[DFT-r2SCAN] Zn₉Ru₂Ca₃ in Immm: plasma energy = 3.24 eV, √⟨v_F²⟩ = 4.36 ×10⁵ m/s, figure of merit ρ0λ = 22.2 ×10⁻¹⁶ Ω m², lowest Drude plasma frequency = 1.81 eV, max. plasma freq. = 4.75 eV, ρ0λ along the best axis = 10.9 ×10⁻¹⁶ Ω m²
[DFT-r2SCAN] IrY₆Ge₂ in P6̄2m: plasma energy = 1.92 eV, √⟨v_F²⟩ = 2.47 ×10⁵ m/s, figure of merit ρ0λ = 36.0 ×10⁻¹⁶ Ω m², lowest Drude plasma frequency = 1.67 eV, max. plasma freq. = 2.35 eV, ρ0λ along the best axis = 25.4 ×10⁻¹⁶ Ω m²
[r2SCAN+rVV10] Zn₃SrSb₃ in R3̄: plasma energy = 2.62 eV, √⟨v_F²⟩ = 4.83 ×10⁵ m/s, figure of merit ρ0λ = 39.0 ×10⁻¹⁶ Ω m², lowest Drude plasma frequency = 1.67 eV, max. plasma freq. = 2.98 eV, ρ0λ along the best axis = 29.5 ×10⁻¹⁶ Ω m²
[r2SCAN+rVV10] Ba₉Sb₃N₂ in P3̄m1: plasma energy = 2.63 eV, √⟨v_F²⟩ = 4.40 ×10⁵ m/s, figure of merit ρ0λ = 32.4 ×10⁻¹⁶ Ω m², lowest Drude plasma frequency = 2.45 eV, max. plasma freq. = 2.71 eV, ρ0λ along the best axis = 29.9 ×10⁻¹⁶ Ω m²
[DFT-r2SCAN] Pt₈Ni₂Nb in C2/m: plasma energy = 3.10 eV, √⟨v_F²⟩ = 2.38 ×10⁵ m/s, figure of merit ρ0λ = 13.8 ×10⁻¹⁶ Ω m², lowest Drude plasma frequency = 2.79 eV, max. plasma freq. = 3.28 eV, ρ0λ along the best axis = 12.0 ×10⁻¹⁶ Ω m²
[DFT-r2SCAN] Mo₂As₃P in Cm: plasma energy = 2.59 eV, √⟨v_F²⟩ = 4.05 ×10⁵ m/s, figure of merit ρ0λ = 31.2 ×10⁻¹⁶ Ω m², lowest Drude plasma frequency = 1.79 eV, max. plasma freq. = 3.59 eV, ρ0λ along the best axis = 17.4 ×10⁻¹⁶ Ω m²
[DFT-r2SCAN] GaMn₂YC in Cmcm: plasma energy = 1.97 eV, √⟨v_F²⟩ = 2.71 ×10⁵ m/s, figure of merit ρ0λ = 35.9 ×10⁻¹⁶ Ω m², lowest Drude plasma frequency = 1.38 eV, max. plasma freq. = 2.28 eV, ρ0λ along the best axis = 26.3 ×10⁻¹⁶ Ω m²
[DFT-r2SCAN] CuRhRuTa in F4̄3m: plasma energy = 4.67 eV, √⟨v_F²⟩ = 3.40 ×10⁵ m/s, figure of merit ρ0λ = 9.21 ×10⁻¹⁶ Ω m²
[DFT-r2SCAN] Ag₅Pd₆Nb in Cmmm: plasma energy = 4.05 eV, √⟨v_F²⟩ = 5.80 ×10⁵ m/s, figure of merit ρ0λ = 19.1 ×10⁻¹⁶ Ω m², lowest Drude plasma frequency = 3.40 eV, max. plasma freq. = 4.51 eV, ρ0λ along the best axis = 16.3 ×10⁻¹⁶ Ω m²
[DFT-r2SCAN] Fe₂PrGe₂ in I4/mmm: plasma energy = 3.89 eV, √⟨v_F²⟩ = 4.65 ×10⁵ m/s, figure of merit ρ0λ = 18.4 ×10⁻¹⁶ Ω m², lowest Drude plasma frequency = 3.71 eV, max. plasma freq. = 4.23 eV, ρ0λ along the best axis = 17.0 ×10⁻¹⁶ Ω m²
[DFT-r2SCAN] Ga₂NbTi₃ in P3̄m1: plasma energy = 2.42 eV, √⟨v_F²⟩ = 2.35 ×10⁵ m/s, figure of merit ρ0λ = 22.6 ×10⁻¹⁶ Ω m², lowest Drude plasma frequency = 2.16 eV, max. plasma freq. = 2.87 eV, ρ0λ along the best axis = 15.7 ×10⁻¹⁶ Ω m²
[r2SCAN+rVV10] Y₄La₂Sb₃N₂ in I4/mmm: plasma energy = 2.51 eV, √⟨v_F²⟩ = 3.35 ×10⁵ m/s, figure of merit ρ0λ = 31.2 ×10⁻¹⁶ Ω m², lowest Drude plasma frequency = 0.65 eV, max. plasma freq. = 3.05 eV, ρ0λ along the best axis = 21.6 ×10⁻¹⁶ Ω m²
[DFT-r2SCAN] In₃Zn₂La₃ in Cmcm: plasma energy = 1.63 eV, √⟨v_F²⟩ = 2.74 ×10⁵ m/s, figure of merit ρ0λ = 55.1 ×10⁻¹⁶ Ω m², lowest Drude plasma frequency = 1.47 eV, max. plasma freq. = 1.76 eV, ρ0λ along the best axis = 46.9 ×10⁻¹⁶ Ω m²
[DFT-r2SCAN] Al₇Zr in Fm3̄m: plasma energy = 6.58 eV, √⟨v_F²⟩ = 7.82 ×10⁵ m/s, figure of merit ρ0λ = 9.77 ×10⁻¹⁶ Ω m²
[r2SCAN+rVV10] WTa₂Te₆ in C2/m: plasma energy = 1.55 eV, √⟨v_F²⟩ = 3.14 ×10⁵ m/s, figure of merit ρ0λ = 68.3 ×10⁻¹⁶ Ω m², lowest Drude plasma frequency = 1.14 eV, max. plasma freq. = 2.11 eV, ρ0λ along the best axis = 39.5 ×10⁻¹⁶ Ω m²
[DFT-r2SCAN] Al₃Zn₄AuBa₂ in P4̄m2: plasma energy = 4.33 eV, √⟨v_F²⟩ = 6.14 ×10⁵ m/s, figure of merit ρ0λ = 17.3 ×10⁻¹⁶ Ω m², lowest Drude plasma frequency = 3.25 eV, max. plasma freq. = 4.77 eV, ρ0λ along the best axis = 14.2 ×10⁻¹⁶ Ω m²